First-principles data

| Formula | System | Functional | Remark | Isotropic ²⁹Si hyperfine coupling a [MHz] | Axial ²⁹Si hyperfine coupling b (A∥ = a + 2b) [MHz] |
|---|---|---|---|---|---|
| 4H-silicon carbide | Si_C-Ti_Si pair, 4H polytype, charge +1, spin 1/2, on the quasi-cubic site of C and the quasi-cubic site of Si, about C3v symmetry, nucleus: Si with 4 C at 1.88 to 2.00 Å, 6.66 Å from the atom with the most spin | HSE06 | the isotropic part lacks core polarization | -16.9 | -2.69 |